tetragonal BaCdIn3 (I-4m2, no. 119), +2% uniaxial strain along [100], other dimensions held by r²SCAN => density of states within about 0.2 eV of the Fermi level 0.335 states/eV per atom, energy relative to the unstrained cell 2.442 meV/atom, uniaxial stress, positive in tension 1.167 GPa
NiAs-type AlAs, -1.2% biaxial strain in the (0001) plane by optB88-vdW => density of states within about 0.2 eV of the Fermi level 0.245 states/eV per atom, mean Fermi velocity 5.584 10⁵ m/s, energy relative to the unstrained cell 2.218 meV/atom, mean in-plane stress, positive in tension -1.770 GPa
orthorhombic ScAu4In (Cmmm, no. 65), on the lattice of YAu4In by WC => density of states within about 0.2 eV of the Fermi level 0.368 states/eV per atom
CrB-type YSi by vdW-DF3-opt2 => density of states within about 0.2 eV of the Fermi level 0.528 states/eV per atom, mean Fermi velocity 4.356 10⁵ m/s
rock-salt InSe, +2.25% biaxial strain in the (001) plane by HSE => density of states within about 0.2 eV of the Fermi level 0.390 states/eV per atom, mean Fermi velocity 9.528 10⁵ m/s, energy relative to the unstrained cell 3.051 meV/atom, mean in-plane stress, positive in tension 0.875 GPa
tetragonal Nb2Cu (I4/mcm, no. 140) by GGA-PBEsol => density of states within about 0.2 eV of the Fermi level 0.878 states/eV per atom, Drude plasma energy (mean over directions) 3.210 eV, Drude plasma energy (in the basal plane) 3.201 eV, Drude plasma energy (along c) 3.227 eV, resistivity times mean free path, ρλ (mean over directions) 14.95 10⁻¹⁶ Ω m², resistivity times mean free path, ρλ (in the basal plane) 15.54 10⁻¹⁶ Ω m²
tetragonal VTi2W3 (P4/mmm, no. 123) by r²SCAN+SOC => density of states within about 0.2 eV of the Fermi level 1.390 states/eV per atom
GdFe2Si2 (I4/mmm), on the lattice of LaFe2Si2 by LDA (VWN) => density of states within about 0.2 eV of the Fermi level 0.943 states/eV per atom, spin polarisation near the Fermi level 1.08 %, largest spin moment on one atom 6.941 μB
trigonal VTaCSe2 (P3m1, no. 156), +1.5% biaxial strain in the (11-20) plane by r²SCAN+SOC => density of states within about 0.2 eV of the Fermi level 0.228 states/eV per atom
tetragonal LaPdGeP (P4/nmm, no. 129) by HSE12s+SOC => density of states within about 0.2 eV of the Fermi level 0.355 states/eV per atom
trigonal V5Mo (P-3m1, no. 164), +1.2% biaxial strain in the (0001) plane by GGA-PBEsol => density of states within about 0.2 eV of the Fermi level 1.381 states/eV per atom, mean in-plane stress, positive in tension 1.697 GPa
tetragonal Mg2Rh4AlSi (P4/mmm, no. 123) by GGA-PBEsol => density of states within about 0.2 eV of the Fermi level 0.179 states/eV per atom, shear modulus (Hill average) 99.69 GPa, Young's modulus (Hill average) 253.7 GPa, elastic constant C11 319.3 GPa, elastic constant C12 125.2 GPa, elastic constant C13 115.1 GPa